DFT results

UCo5Si3 (space group P4/mmm), Ru substituting for Co (14-fold site), 5% Ru
functional: DFT-r2SCAN
density of states N(E) averaged over approximately EF ± 0.4 eV: 0.579 states/eV per atom
spin polarisation in the vicinity of the Fermi level: 43.57 %
net magnetic moment of the simulation cell (spin only): 29.05 μB
largest on-site spin moment: 1.880 μB

orthorhombic hafnium indium nitride Hf₃InN (space group Cmcm), point defect Si_In, 1 of 6 replaced
functional: DFT-HSE06
density of states N(E) averaged over approximately EF ± 0.4 eV: 0.368 states/eV per atom

tetragonal tantalum aluminum germanide Ta₄AlGe (space group I422)
functional: optB88-vdW
density of states N(E) averaged over approximately EF ± 0.4 eV: 0.624 states/eV per atom

tetragonal Sc₂IrAg intermetallic (space group P4/mmm)
functional: HISS
density of states N(E) averaged over approximately EF ± 0.4 eV: 0.416 states/eV per atom

tetragonal indium bismuth telluride In₃BiTe₄ (space group I4/mmm), point defect V_Bi×, supercell size: 32 atoms
functional: DFT-r2SCAN
density of states N(E) averaged over approximately EF ± 0.4 eV: 0.453 states/eV per atom

Al4HfZr2C6 (space group R-3m), neutral Al-on-Hf antisite, 52-atom cell
functional: DFT-PBEsol
density of states N(E) averaged over approximately EF ± 0.4 eV: 0.190 states/eV per atom

Y6AsBi3Sb2 (space group C2)
functional: DFT-r2SCAN
density of states N(E) averaged over approximately EF ± 0.4 eV: 0.127 states/eV per atom
excess enthalpy over a mechanical mixture of C2/m Y₆AsSb₅ and C2/m Y₆AsBi₅: 0.781 meV atom⁻¹

TiMo3C2N2 (space group P3m1), neutral Mo vacancy (site 1 of 3), 32-atom cell
functional: DFT-r2SCAN
remark: doubtful: the cell isn't fully relaxed
density of states N(E) averaged over approximately EF ± 0.4 eV: 0.469 states/eV per atom
spin polarisation in the vicinity of the Fermi level: -10.20 %
net magnetic moment of the simulation cell (spin only): 2.812 μB
largest on-site spin moment: 0.486 μB